## Mn2PdPt in I4/mmm
r2SCAN meta-GGA results
net spin moment: 0.00 Bohr magnetons per atom

## Ba4CrOsTc2O12 in P4/mmm
r²SCAN+U results
net spin moment: 0.00 Bohr magnetons per atom